crystal & case & method & remark & indium-115 quadrupolar coupling C_Q [MHz] & η (EFG) \\
\hline
non-crystalline In–Ga–Zn oxide with [In]:[Ga]:[Zn] = 3:1:2 & In atom (bonded to 5 O and 1 H; to 6 O without the defect; 2.02 Å from the defect) at an O vacancy holding one H (charge +1; as H on metal; the missing O was bonded to 3 In; nearest metals In at 2.0 Å, In at 2.0 Å, In at 2.2 Å, Ga at 3.5 Å and Zn at 3.7 Å) & r²SCAN & such values missed their lab check, which had only other elements; a learned potential made the glass; the sign means little, as η is near 1 & 115 & 0.90 \\